First-principles data

At the SevenNet-l3i5 (machine-learned potential) level, hexagonal InAlS3 [P6_3/mmc, No. 194] (uniaxial [11-20] strain of -1%) shows an E_strain of 0.367 meV atom⁻¹ and a uniaxial stress σ (positive in tension) of -0.563 GPa.
According to PET-OMAD-S+D3(BJ) (machine-learned potential), tetragonal RbMg2AsSe [I-4m2, No. 119] ((001) biaxial strain, ε = -0.5%) has an E_strain of 0.379 meV atom⁻¹ and an average in-plane stress (tensile positive) of -0.399 GPa.
According to MACE-MPA-0 (machine-learned potential), alpha-Sn2P2O7 ((001) biaxial strain, ε = -0.5%) has an E_strain of 0.162 meV atom⁻¹ and an average in-plane stress (tensile positive) of -0.318 GPa.
According to rev-vdW-DF2, trigonal HfZr2S3Se3 [P3m1, No. 156] (uniaxial [11-20] strain of -4.5%, laterally clamped) has an E_strain of 20.70 meV atom⁻¹ and a uniaxial stress σ (positive in tension) of -6.277 GPa.
According to GGA-PBE, monoclinic GeSiN2O [Cc, No. 9] ((001) biaxial strain, ε = +3%) (remark: doubtful) has an E_strain of 18.77 meV atom⁻¹.
According to PET-MAD-S 1.6 (machine-learned potential), WMo4As4P [Cm] (+2.4% biaxial strain in the (001) plane) has an E_strain of 21.51 meV atom⁻¹ and an average in-plane stress (tensile positive) of 8.787 GPa.
At the r²SCAN level, CsCl-type RbI [Pm-3m, No. 221] ((001) biaxial strain, ε = +1%) shows an E_strain of 0.652 meV atom⁻¹ and an average in-plane stress (tensile positive) of 0.323 GPa.
At the GGA-PBE level, orthorhombic In3GaTe2Se2 [F222, No. 22] ((100) biaxial strain, ε = +1%) shows an E_strain of 0.460 meV atom⁻¹ and an average in-plane stress (tensile positive) of 0.395 GPa.
According to GGA-PBEsol, SnSi4Ge5 [I-4m2] (-0.5% uniaxial strain along [110]) has an E_strain of 0.192 meV atom⁻¹ and a uniaxial stress σ (positive in tension) of -0.481 GPa.
According to PBE+D3(BJ), α-As (uniaxial [1-100] strain of +1.2%) has an E_strain of 1.082 meV atom⁻¹ and a uniaxial stress σ (positive in tension) of 1.384 GPa.
At the GGA-PBEsol level, Sr2HfTiO6 [Pmm2] (+1.5% biaxial strain in the (001) plane) shows an E_strain of 6.032 meV atom⁻¹ and an average in-plane stress (tensile positive) of 5.169 GPa.
According to GGA-PBE, a two-dimensional structure of LaOBiS2 (in-plane strain: +1%, biaxial) has an E_strain of 1.970 meV atom⁻¹ and a mean in-plane stress (σ_xx + σ_yy)/2 (negative in compression) of 2.103 N/m.